Pt₂AgAuGa₄ (space group Pm) (+2% biaxial strain in the (010) plane) was studied in DFT (r2SCAN), where its longest center-to-vertex distance in the Pt coordination polyhedron equals 2.619 angstrom and its strain component in the direction normal to (010) equals -3.093 %.
ordered Hg₀.₂Cd₀.₈S (space group I4̄) was studied in PET-OMat-S+D3(BJ) (machine-learned potential), where its bulk modulus K equals 58 GPa.
MgCd2HgSe4 (space group P3m1) was studied in TM, where its ΔHf equals -0.6 eV/atom.
K2Sn4SeS7 (space group P1) (+3% biaxial strain in the (010) plane, other dimensions held) was studied in DFT-PBEsol, where its strain energy equals 6.108 meV atom⁻¹ and its average in-plane stress (tensile positive) equals 1.180 GPa.
Cu₅Al₃ (space group P3m1) was studied in HISS, where its computed bandgap equals 0.0 eV.
Cu₂Ga₂STe₃ (space group P1) (P1 order with 50% unlike pairs) was studied in MACE-MPA-0 (machine-learned potential), where its volume equals 26 A^3/atom.
MgCrF5 (space group C2/c) was studied in DFT (r2SCAN), where its volume equals 12 A^3/atom.
Fe3Ir3Co8 (space group Cmmm) (-3% uniaxial strain along [010]) was studied in DFT-PBEsol, where its density of states within about 0.4 eV of the Fermi energy equals 1.341 states/eV per atom, its spin polarisation near the Fermi level equals -17.23 %, its largest atomic spin magnetic moment equals 2.483 μB, its strain energy equals 5.898 meV atom⁻¹ and its uniaxial stress (tension positive) equals -5.356 GPa.
Within DFT-PBEsol, TiGe (space group Cmmm) (on the lattice of TiSi) is found to have a computed bandgap of 0.0 eV.
Within DD-RSH-CAM, C₄₆H₅₄Si₂ (space group P1̄) is found to have a computed minimum direct band gap of 2.620 eV.
LuInS₃ (space group Cmc2₁) was studied in MACE-MPA-0+D3(BJ) (machine-learned potential), where its ΔHf equals -1.4 eV/atom.
Within DFT (r2SCAN), ZrPt₆Ag (space group Cmmm) (Cmmm order) is found to have a volume of 16 A^3/atom.
Within MS-B86bl, Co₅Mo₃ (space group P4/mmm) (remark: not the ground state) is found to have a ΔHf of 0.1 eV/atom.
Within DFT-PBEsol, Mn3Fe7Ni2Pd2 (space group P4mm) (remark: doubtful: the cells may be in different spin or electronic states, so their differences needn't come from the stated change) is found to have a net magnetic moment μ of 0.9 μB/atom.
Within DFT-PBEsol, RbMg₃CdP₃ (space group Pmm2) (on the lattice of CsMg3CdP3) is found to have a Debye temperature derived from elastic moduli of 235.2 K.
Within hybrid DFT (HSE06), Cs₄CdZnPb₂ (space group C2/m) is found to have a computed bandgap of 0.7 eV.